Calculated properties

- HCl-adsorbed α-quartz SiO2(0001) (2.8 molecules/nm², initially bare with Si–O–Si termination), 1.44 nm² slab cell: r2SCAN+rVV10 (remark: a rebuilt layer, which a real surface needn't reach; from a provisional projection) ⟨ICOHP⟩ of intact Si–O back bonds, before modification, surface Si sites taking up 1 added Cl -9.12 eV, post-modification mean ICOHP of surviving back bonds to O at surface Si bonded to 1 added Cl -8.83 eV
- reduced-density amorphous InGaZnO4 (ρ = 5.53 g cm⁻³), In atom (neighbours O at 2.10, 2.11 and 2.11 Å; nearest metal Zn at 2.74 Å; 2.06 Å from the defect) with the most spin in its sphere at an O vacancy holding one H (charge 0; as H on metal; the missing O was bonded to 2 In, 1 Ga and 1 Zn; nearest metals Zn at 1.6 Å, In at 2.1 Å, In at 2.7 Å, Ga at 3.2 Å and Zn at 3.5 Å): HSE06 on r2SCAN geometries (remark: a learned potential made the glass; this form is never the stable one in HSE06) local s spin magnetization inside the PAW sphere 0.186 electrons, np↑ − np↓ within the atomic PAW sphere 0.102 electrons, on-site d spin population (PAW sphere) -0.003 electrons
- the reaction CH3C* → CH2C* + H* on Ru(10-15): optB88-vdW//rev-vdW-DF2 (remark: the same calculation in rev-vdW-DF2 missed its lab check) activation energy from the adsorbed reactant 0.46 eV